Simulation summary

formula; symmetry; functional; cell volume per atom [Å^3/atom]
ZrN₂O₅; P-1, triclinic; r2SCAN+rVV10; 13.2
CoHfSnO6; P-1; r2SCAN+U+rVV10; 11.5
Fe₃BiO₆; C2/c, monoclinic; r2SCAN+U+rVV10; 12.4
ScSbSe₂; Pm, monoclinic; r2SCAN+rVV10; 26.7
ScSr₂O₃Cl; P4/nmm, tetragonal; r2SCAN+rVV10; 16.6
TaMgN₂; Ama2, orthorhombic; r2SCAN; 10.2
MnCuKF₆; P4₂/mmc, tetragonal; r2SCAN+U; 14.0
TaCu₂O₃; P2/c, monoclinic; r2SCAN; 13.0
Sn₄Sb₃; R-3m, rhombohedral; r2SCAN+rVV10; 29.0
Al₈Fe₄Nb; I4/mmm, tetragonal; r2SCAN; 13.7
MoLaSr; P4/nmm, tetragonal; r2SCAN; 37.0
Ta2OsSi; P42/n; PBEsol; 15.5
inverse Heusler AlMnTi₂; -; r2SCAN; 15.7
AgAsSe₃; P2₁/c, monoclinic; r2SCAN+rVV10; 26.4
Sr3AlWN5; P-1; r2SCAN; 16.4
CaLiP; P-62m, hexagonal; LAK; 19.5
SiN2O7; P-1; r2SCAN+rVV10; 12.8
ordered Hg₀.₅Zn₀.₅As₂; C2, monoclinic; r2SCAN; 24.2
Mg6RuO8; Fm-3m; r2SCAN; 10.0
Sn₃MoAs₆; Cmmm, orthorhombic; r2SCAN+rVV10; 21.8
Sc2Ti2O7; C2/m; r2SCAN; 12.0
BiInNb₃; R-3m, rhombohedral; r2SCAN+rVV10; 21.6
NiBa₂Ge₂P₅; P-1, triclinic; r2SCAN; 23.7
CuMn₃Po₄; P-42m, tetragonal; r2SCAN; 30.5